First-principles data

| Crystal | Case | Theory | Mean atomic charge of Be from Bader analysis [e] | Mean atomic charge of Hf from Bader analysis [e] | Mean atomic charge of Zr from Bader analysis [e] | Mean atomic charge of O from Bader analysis [e] |
|---|---|---|---|---|---|---|
| Hf0.5Zr0.5O2:Be (Pca2₁, 3.12% cation-site substitution, 1.56% of O sites vacant for charge balance) | coherent with the (111) plane of the polar phase at 0% biaxial strain, in its own most stable orientation, one SQS supercell (Zr16Hf15BeO63) | r2SCAN+rVV10 | 1.76 | 2.73 | 2.69 | -1.36 |